First-principles data

| Formula | Symmetry | Theory | Remark | Magnetic moment [μB per atom] |
|---|---|---|---|---|
| Er2Pt9U | P4/mmm, No. 123 | r²SCAN | 4f moments left out; the magnetic order is undecided | 0.00 |
| Sr2ZnS3 | Pnma | HSE | - | 0.00 |
| Mg3Ru(SO4)4 | Cmcm | HSE | - | 0.00 |
| BrGaS3Zr | R-3, No. 148 | r²SCAN+rVV10 | - | 0.00 |
| HfN3Sm2 | C2/m, No. 12 | r²SCAN | 4f moments left out | 0.00 |
| C2ScTa | Fd-3m, No. 227 | r²SCAN | - | 0.00 |
| AsCsGeLa4O5Zn2 | P2/m, No. 10 | r²SCAN | - | 0.00 |
| Ag2RaS4Sn | Ama2, No. 40 | r²SCAN | - | 0.00 |
| Ti4Pt2C3 | R-3m | r²SCAN | - | 0.00 |
| O2Ti | Pm-3m, No. 221 | r²SCAN | - | 0.00 |
| Fe2MgO14Sr6W | P4, No. 75 | r²SCAN+U | the magnetic order is undecided | 0.33 |
| CMgNRe | P6_3mc, No. 186 | r²SCAN+rVV10 | - | 0.00 |
| HfTi5Cr6C9 | Cm | r²SCAN | - | 0.00 |
| CaO7TiV2 | Pnma, No. 62 | r²SCAN+U | - | 0.00 |
| Pr8CoV3O16(AsO4)4 | Cm | r²SCAN | 4f moments left out | 0.00 |
| O41SeSn28 | P1, No. 1 | rev-vdW-DF2 | - | 0.00 |